Simulation summary

* TiCuB in Cmcm, (001)-plane biaxial strain: -2.25%: HSE06 calculated band gap 0.0 eV
* Mg3CaO4 in Pmmm: BLYP+D3 calculated band gap 4.1 eV
* CaMgTi4O8 in Amm2: HSE06 (remark: doubtful) calculated band gap 0.8 eV
* CsZn2BO3Cl2 in R32, (0001)-plane biaxial strain: -0.5%: RS-DDH calculated band gap 7.7 eV